YInSc2O6 (R32) | SevenNet-0 (machine-learned potential) | lowest zone-centre optic mode frequency (negative when imaginary): -175.0 1/cm